{"compound": "Mo5 W1", "space_group": "#12", "method": "r2SCAN", "average Bader volume of W [Å3]": 17.0, "average Bader volume of Mo [Å3]": 15.4}
{"compound": "Al1 Hf2 V3", "space_group": "#166", "method": "r2SCAN", "average Bader volume of Hf [Å3]": 17.2, "average Bader volume of V [Å3]": 16.5, "average Bader volume of Al [Å3]": 18.1}
{"compound": "C15H12N4S", "space_group": "#2", "method": "r²SCAN+rVV10", "average Bader volume of C [Å3]": 10.2, "average Bader volume of H [Å3]": 6.2, "average Bader volume of N [Å3]": 16.1, "average Bader volume of S [Å3]": 34.0}
{"compound": "ZnAl3", "space_group": "Pm-3m", "method": "r2SCAN", "average Bader volume of Zn [Å3]": 17.3, "average Bader volume of Al [Å3]": 15.1}